DFT results

HCl-induced Hf–O bond scission in Hf(OH)3-OSi(OH)3 (a cluster representing hafnium silicate) in water, 3 further explicit waters, etchant at 1 mol/L, its parts already together, a path on which the metal first binds the new group by ωB97M-V/SMD//B3LYP-D4 (remark: this method missed its lab check; includes the metal's uptake of water; the metal may hold too few waters; forms with a further bridge, which can be much lower, were left out) -> ΔG_TS1 relative to the sum of the isolated reactants (Hf–Cl bond making, T = 25 °C) -55.4 kJ mol⁻¹, free energy of the third transition state (Hf-O bond breaking) with respect to the isolated reactants at 25 °C -22.7 kJ mol⁻¹
the aqueous cleavage of the Si-N bond of SiF3-NHSiH3 (a cluster model of silicon nitride) by water, 4 further explicit waters, in pure water, associative path by r2SCAN-D4/SMD//B3LYP-D4 (remark: this method missed its lab check; no saddle was found, so a constrained structure stands in for it) -> ΔG_TS1 relative to the sum of the isolated reactants (Si–O bond making, T = 25 °C) 20.7 kJ mol⁻¹, Gibbs free energy of the fourth transition state (Si-N bond cleavage) relative to the separated reactants at 25 °C -10.4 kJ mol⁻¹
Si-N bond scission by aqueous H3PO4 in Si(NH2)2(OH)-NHSiH3 (a model cluster for Si3N4), 1 further explicit water, etchant at 1 mol/L, associative path by ωB97M-V/C-PCM//B3LYP-D4 (remark: this method missed its lab check; the vibrations don't confirm a saddle) -> ΔG at 25 °C from the separated reactants to the first transition state (Si–O bond formation with hydrogen transfer) 16.4 kJ mol⁻¹
the aqueous cleavage of the Nb-O bond of NbO(OH)2-ONbO(OH)2 (a cluster model of Nb2O5) by HF with H3O⁺, 3 further explicit waters, etchant at 1 mol/L, its parts already together, a path on which the metal first binds the new group by ωB97M-V/SMD//B3LYP-D4 (remark: this method missed its lab check; includes the metal's uptake of water; the metal may hold too few waters; forms with a further bridge, which can be much lower, were left out) -> ΔG at 25 °C from the separated reactants to the first transition state (Nb–F bond formation with hydrogen transfer) -36.2 kJ mol⁻¹, intermediate free energy referenced to the free reactants (bond not yet broken, entering group other than water bonded to the metal, 25 °C) -94.7 kJ mol⁻¹, ΔG(isolated reactants → transition state 2) for cleavage of the Nb–O bond at 25 °C -55.9 kJ mol⁻¹, Gibbs free energy of the product complex relative to the separated reactants at 25 °C -81.4 kJ mol⁻¹
HF2⁻-induced Si–Si cleavage of Si(SiH3)(OH)2-SiH3 in water (cluster model for Si), 1 further explicit water, etchant at 1 mol/L, associative path by PBE0-D3(BJ)/SMD//B3LYP-D4 (remark: this method missed its lab check; the vibrations don't confirm a saddle; with so few waters the separated reactants lie too high, so the etchant seems too reactive) -> ΔG_TS1 relative to the sum of the isolated reactants (Si–F bond making, T = 25 °C) 46.9 kJ mol⁻¹
Si–Si bond breaking by F⁻ attack on SiH(SiH3)2-SiH3 in water (cluster model for Si), 1 further explicit water, etchant at 1 mol/L, associative path by PBE0-D3(BJ)/SMD//B3LYP-D4 (remark: this method missed its lab check; no saddle was found, so a constrained structure stands in for it; with so few waters the separated reactants lie too high, so the etchant seems too reactive) -> ΔG_TS1 relative to the sum of the isolated reactants (Si–F bond making, T = 25 °C) 27.1 kJ mol⁻¹
water-induced Si-O bond cleavage of the Si(CH2OH)(OH)2-OSiH3 cluster (low-k film or silane monolayer model) in aqueous solution, 3 further explicit waters, in pure water, associative path by ωB97M-V/C-PCM//B3LYP-D4 (remark: this method missed its lab check; in ωB97M-V/SMD it lies below a neighboring minimum, so is no barrier from that side) -> Gibbs activation energy ΔG‡ of TS1 measured from the separate reactants (2 H transfers with formation of the Si-O bond, 25 °C) 83.4 kJ mol⁻¹, Gibbs free energy of TS2 (Si–O bond cleavage with H transfer) relative to the separated reactants at 25 °C 82.7 kJ mol⁻¹